At the r²SCAN level, Ba2CdSe3 [Pnma] shows a hydrogenic donor ionization energy ED of 26.8 meV, an aB* of a hydrogen-like donor of 20.6 Å and an effective static dielectric constant seen by a point charge of 13.0. At the r²SCAN+rVV10 level, tetragonal AlIn₂As₃ [No. 119] shows a hydrogenic donor ionization energy ED of 4.9 meV, an aB* of a hydrogen-like donor of 112.5 Å and an effective static dielectric constant seen by a point charge of 13.1. At the r²SCAN level, tetragonal SnBeP₂ [No. 122] shows a hydrogenic donor ionization energy ED of 44.7 meV, an aB* of a hydrogen-like donor of 13.1 Å and an effective static dielectric constant seen by a point charge of 11.7. According to r²SCAN+rVV10, wurtzite zinc telluride has a hydrogenic donor ionization energy ED of 16.7 meV, an aB* of a hydrogen-like donor of 43.1 Å and an effective static dielectric constant seen by a point charge of 10.0. At the r²SCAN+rVV10 level, orthorhombic SnAu₂BaS₄ [No. 20] shows a hydrogenic donor ionization energy ED of 45.1 meV, an aB* of a hydrogen-like donor of 14.1 Å and an effective static dielectric constant seen by a point charge of 11.6. According to r²SCAN, Ag2BeGeS4 [I-4] has a hydrogenic donor ionization energy ED of 42.8 meV, an aB* of a hydrogen-like donor of 18.5 Å and an effective static dielectric constant seen by a point charge of 9.1. At the r²SCAN+rVV10 level, Sr2HgSe3 [Cc] shows a hydrogenic donor ionization energy ED of 7.9 meV, an aB* of a hydrogen-like donor of 42.7 Å and an effective static dielectric constant seen by a point charge of 21.1. At the r²SCAN level, rhombohedral WScN₃ [No. 161] shows a hydrogenic donor ionization energy ED of 3.1 meV, an aB* of a hydrogen-like donor of 38.6 Å and an effective static dielectric constant seen by a point charge of 61.4. According to r²SCAN+rVV10, cubic lithium antimonide has a hydrogenic donor ionization energy ED of 12.9 meV, an aB* of a hydrogen-like donor of 25.9 Å and an effective static dielectric constant seen by a point charge of 21.2. At the r²SCAN level, tetragonal CdAg₂SiS₄ [No. 121] shows a hydrogenic donor ionization energy ED of 40.8 meV, an aB* of a hydrogen-like donor of 19.9 Å and an effective static dielectric constant seen by a point charge of 8.9. According to r²SCAN+rVV10, orthorhombic ZnLuRbS₃ [No. 63] has a hydrogenic donor ionization energy ED of 142.77 meV, an aB* of a hydrogen-like donor of 5.5 Å and an effective static dielectric constant seen by a point charge of 9.7. At the r²SCAN level, orthorhombic GaZn₂AsN₄ [No. 31] shows a hydrogenic donor ionization energy ED of 29.0 meV, an aB* of a hydrogen-like donor of 24.6 Å and an effective static dielectric constant seen by a point charge of 10.1. At the r²SCAN level, orthorhombic AlGa₃N₄ [No. 31] shows a hydrogenic donor ionization energy ED of 38.9 meV, an aB* of a hydrogen-like donor of 19.7 Å and an effective static dielectric constant seen by a point charge of 9.4. At the r²SCAN level, CdZn4S5 [P3m1] shows a hydrogenic donor ionization energy ED of 47.8 meV, an aB* of a hydrogen-like donor of 17.4 Å and an effective static dielectric constant seen by a point charge of 8.6. At the r²SCAN level, KY(SeO4)2 [I-4] shows a hydrogenic donor ionization energy ED of 93.2 meV, an aB* of a hydrogen-like donor of 6.9 Å and an effective static dielectric constant seen by a point charge of 12.0. At the r²SCAN+rVV10 level, CuAu-I AlGaAs₂ shows a hydrogenic donor ionization energy ED of 17.4 meV, an aB* of a hydrogen-like donor of 35.2 Å and an effective static dielectric constant seen by a point charge of 11.6. At the r²SCAN+rVV10 level, CsYZnSe3 [Cmcm] shows a hydrogenic donor ionization energy ED of 145.8 meV, an aB* of a hydrogen-like donor of 5.2 Å and an effective static dielectric constant seen by a point charge of 10.0. At the r²SCAN level, Cd4ZnSe5 [I-4] shows a hydrogenic donor ionization energy ED of 14.2 meV, an aB* of a hydrogen-like donor of 50.5 Å and an effective static dielectric constant seen by a point charge of 10.0. According to r²SCAN+rVV10, orthorhombic AuRbSe [No. 63] has a hydrogenic donor ionization energy ED of 136.0 meV, an aB* of a hydrogen-like donor of 7.9 Å and an effective static dielectric constant seen by a point charge of 7.1. At the r²SCAN level, tetragonal Zn₂SiSe₄ [No. 82] shows a hydrogenic donor ionization energy ED of 30.9 meV, an aB* of a hydrogen-like donor of 24.6 Å and an effective static dielectric constant seen by a point charge of 9.5. At the r²SCAN level, trigonal Al₂Mg₂S₅ [No. 164] shows a hydrogenic donor ionization energy ED of 147.7 meV, an aB* of a hydrogen-like donor of 5.9 Å and an effective static dielectric constant seen by a point charge of 8.2. At the r²SCAN+rVV10 level, monoclinic Zn₂CdTe₃ [No. 9] shows a hydrogenic donor ionization energy ED of 13.4 meV, an aB* of a hydrogen-like donor of 51.1 Å and an effective static dielectric constant seen by a point charge of 10.5. According to r²SCAN, monoclinic In₂PbNa₂O₆ [No. 12] has a hydrogenic donor ionization energy ED of 70.3 meV, an aB* of a hydrogen-like donor of 11.0 Å and an effective static dielectric constant seen by a point charge of 9.4. According to r²SCAN+rVV10, monoclinic In₂Hg₃Se₆ [No. 5] has a hydrogenic donor ionization energy ED of 4.5 meV, an aB* of a hydrogen-like donor of 97.7 Å and an effective static dielectric constant seen by a point charge of 16.4. At the r²SCAN+rVV10 level, cubic GaIn₇P₈ [No. 216] shows a hydrogenic donor ionization energy ED of 8.0 meV, an aB* of a hydrogen-like donor of 72.0 Å and an effective static dielectric constant seen by a point charge of 12.5. At the r²SCAN level, orthorhombic LiGe₃P₃ [No. 26] shows a hydrogenic donor ionization energy ED of 22.8 meV, an aB* of a hydrogen-like donor of 21.3 Å and an effective static dielectric constant seen by a point charge of 14.7. At the r²SCAN level, tetragonal ZnCdMg₂S₄ [No. 121] shows a hydrogenic donor ionization energy ED of 65.3 meV, an aB* of a hydrogen-like donor of 14.8 Å and an effective static dielectric constant seen by a point charge of 7.4. According to r²SCAN+rVV10, tetragonal LaRbSe₄ [No. 125] has a hydrogenic donor ionization energy ED of 134.4 meV, an aB* of a hydrogen-like donor of 5.9 Å and an effective static dielectric constant seen by a point charge of 9.2. At the r²SCAN level, Ca5Ge3O11 [P-1] shows a hydrogenic donor ionization energy ED of 85.7 meV, an aB* of a hydrogen-like donor of 8.0 Å and an effective static dielectric constant seen by a point charge of 10.9. At the r²SCAN+rVV10 level, monoclinic Al₂InP₃ [No. 9] shows a hydrogenic donor ionization energy ED of 49.1 meV, an aB* of a hydrogen-like donor of 13.8 Å and an effective static dielectric constant seen by a point charge of 10.4. According to r²SCAN, rhombohedral In₂Mg₃S₆ [No. 146] has a hydrogenic donor ionization energy ED of 74.7 meV, an aB* of a hydrogen-like donor of 12.3 Å and an effective static dielectric constant seen by a point charge of 8.0. According to r²SCAN, bixbyite indium(III) oxide has a hydrogenic donor ionization energy ED of 28.8 meV, an aB* of a hydrogen-like donor of 23.6 Å and an effective static dielectric constant seen by a point charge of 10.5.